DFT results

crystal & system & method & remark & electric quadrupole coupling constant C_Q of the O-17 nucleus [MHz] \\
\hline
In-Ga-O in the amorphous phase (In:Ga at. ratio 1:1) & O atom (bonded to 1 In and 2 Ga; 3.48 Å from the defect) at interstitial H (charge +1; as a hydroxyl; nearest metals In at 2.6 Å, In at 2.7 Å, Ga at 2.8 Å, In at 2.8 Å and Ga at 2.9 Å) & HSE06 on r2SCAN geometries & such values missed their lab check; a learned potential made the glass & 6.41 \\